compound & space group & case & observed & functional & remark & result \\
\hline
NbMoS2Se2 & C2/m & sheet, 1 layer & - & r2SCAN+D3(BJ) & - & calculated E_gap 0.00 eV \\
Ge1 S2 Sc3(11-20) surface & P-3m1, #164 & 5.6-Å-thick slab & - & r2SCAN+SOC & doubtful: it includes the strain energy of another functional's geometry & surface energy γ 1.36 J/m² \\
In2 Mg5 Sr1 & Immm, #71 & In-site Ge, substituted fraction x = 1/6 & - & DFT-r2SCAN & - & near-Fermi-level density of states (DOS, window half-width ≈ 0.4 eV) 0.341 states/eV per atom \\
Fe3 Si1 V2(10-10) surface & P63/mmc, #194 & 12.0-Å-thick slab & - & vdW-DF2 & doubtful: it includes the strain energy of another functional's geometry & surface energy γ 2.26 J/m² \\
Ga6 Mo1 Nb1 Zr8 & I-42m, #121 & - & - & vdW-DF3-opt2 & doubtful: it includes the strain energy of another functional's geometry & formation energy -0.51 eV/atom \\
Y5Bi4S & I4/m & (110) surface, 20.4 Å film & - & DFT-r2SCAN & - & calculated E_gap 0.00 eV \\
Ca1 Cu1 F5 & C2/c, #15 & Ca-site Na, substituted fraction x = 1/4 & - & DFT-r2SCAN & not the ground state & net spin magnetisation per cell 7 μ_B; largest local magnetic moment (spin contribution) 1.124 μ_B \\
Al1 Sr1 & - & (10-10)-cut slab, thickness: approx. 12 Å & - & DFT-PBEsol & - & work function 2.80 eV \\
L12 FePd3 & Pm-3m, #221 & Pd-site Be, substituted fraction x = 1/24 & - & DFT-HSE06 & - & near-Fermi-level density of states (DOS, window half-width ≈ 0.4 eV) 0.333 states/eV per atom; spin polarisation of the electronic states near the Fermi level -21.03 %; net spin magnetisation per cell 36.19 μ_B; largest local magnetic moment (spin contribution) 3.877 μ_B \\
Hf1 Si2 & C2/c, #15 & Si-site Nb (next to 4 Hf and 4 Si), substituted fraction x = 1/20 & - & GAM & doubtful: it relaxed to a cell whose proportions differ from the given one's by over 8% & near-Fermi-level density of states (DOS, window half-width ≈ 0.4 eV) 0.333 states/eV per atom \\
Al1 Cu1 Hg2 Se4 & I-4, #82 & - & - & revPBE0+SOC & - & calculated width of the largest electronic gap close to EF 1.462 eV; calculated energy gap between occupied and unoccupied states 1.462 eV \\
Ta2MoWIr6Co6 & Imm2 & - & - & DFT-r2SCAN & - & lattice parameter a 5.395 Å; lattice constant b 8.558 Å; cell parameter along the c axis 9.173 Å \\
NiAs-type AlAs & P63/mmc & - & - & DFT-r2SCAN & - & lattice parameter a 3.754 Å; cell parameter along the c axis 5.923 Å \\
Cs1 Na1 Po1(100) surface & P4/nmm, #129 & 8.0-Å-thick slab & - & HSEsol & - & calculated E_gap 1.85 eV \\
H6 Pt1 Sr2(110) surface & Cmce, #64 & 7.7-Å-thick slab & - & DFT-HSE06 & - & E_vac − E_CBM 1.55 eV \\
Mg1 Pt1 Rh1 Sc1 & P-42m, #111 & - & - & MS-B86bl & doubtful: it includes the strain energy of another functional's geometry & formation energy -0.93 eV/atom \\
Br1 Ca3 Cl1 I1 P1 & Pmmm, #47 & - & - & PBEsol+D3(BJ) & - & formation energy -2.01 eV/atom \\
Al1 Ga1 In2 Sb4 & P-4m2, #115 & In-site Cd (site 2 of 3), substituted fraction x = 1/8 & - & TM & doubtful & net spin magnetisation per cell 0.404 μ_B; largest local magnetic moment (spin contribution) 0.037 μ_B \\
Ce1 Ge2 Rh2 & I4/mmm, #139 & - & ordered moment 2.15 μB (for Ce) & HISS & doubtful & spin polarisation of the electronic states near the Fermi level -2.55 %; largest local magnetic moment (spin contribution) 0.979 μ_B \\
Pb1 Rb2 S4 Th1 & P2/m, #10 & neutral Pb-on-Th antisite defect, 32-atom simulation cell & - & DD-r2SCANH & - & largest local magnetic moment (spin contribution) 0.274 μ_B \\
Co4 Mg1 S8 Zn1 & F-43m, #216 & neutral interstitial Cu atom, relative to the pure elements, supercell of 28 atoms & - & mBEEF & doubtful: it includes the strain energy of another functional's geometry & formation energy 1.98 eV \\
Ag1 Ba1 In1 P2(110) surface & C2/m, #12 & 8.1-Å-thick slab & - & MS-B86bl & - & E_vac − E_CBM 2.22 eV \\
Ga2 In1 Te3 & Cm, #8 & - & - & PET-OMat-S+D3(BJ) (machine-learned potential) & - & Voigt–Reuss–Hill shear modulus 13.60 GPa; Young's modulus (Voigt–Reuss–Hill average) 34.14 GPa; Poisson's ratio from the Hill-averaged bulk and shear moduli 0.256 \\
Ca1 Cs2 S4 Zn2 & C2/m, #12 & - & - & PET-OMAD-S+D3(BJ) (machine-learned potential) & - & Voigt–Reuss–Hill shear modulus 23.08 GPa; Young's modulus (Voigt–Reuss–Hill average) 57.63 GPa; Poisson's ratio from the Hill-averaged bulk and shear moduli 0.249; longitudinal acoustic velocity (polycrystalline average) 3.999 km/s; shear sound speed (polycrystalline) 2.313 km/s; Debye characteristic temperature from elastic data 264.4 K \\